Crystal, Symmetry, System, Method, Remark, Result
elemental lead (Pb), -, "thin film exposing the (0001) face, around 15 angstroms thick, outermost lead swapped out for tin", PW91, -, work function 4.1 eV
Al2Cd, -, "thin film exposing the (100) face, approximately 9 Å thick, {110} in cubic notation, with indium replacing the outermost cadmium", DFT-PBE, -, mean distance to the nearest neighbour 2.815 Å; height between the outermost atoms 7.514 Å; distance from a replaced site to the nearest atom of the rest of the film 3.032 Å
hexagonal NbSiC2, P63mc, -, DFT (LDA), -, density of states within about 0.2 eV of the Fermi level 0.422 states/eV per atom
monoclinic zinc selenate (ZnSeO4), P2/c, "(001) facet, slab thickness = 4.8 Å", WC, "doubtful: the cells may differ in a second way, such as a distortion that only some of them made, so their differences needn't come from the stated change", ionization energy 8.2 eV